optB88-vdW//rev-vdW-DF2 gives the reaction Rh(cod)(Cp)* → Rh(Cp)* + cod* on Rh(211) (cod: 1,5-cyclooctadiene) (remark: the same calculation in rev-vdW-DF2 missed its lab check; an adsorbate's ring lies on the surface, and has nearly left its metal; DFT didn't follow the whole path) an activation barrier from the adsorbed reactant of 0.37 eV.
rev-vdW-DF2 predicts that the reaction Ir(MeCp)(chd)* → Ir(cyclo[CH2CHCHCHCHCH])(MeCp)* + H* on Ir(211) precovered with 1.6 (MeCp) per nm² (1.82 nm² cell, chd: 1,3-cyclohexadiene) (remark: this method missed its lab check on clean surfaces' barriers; an adsorbate's ring lies on the surface, and has nearly left its metal) has an activation barrier from the adsorbed reactant of 0.89 eV.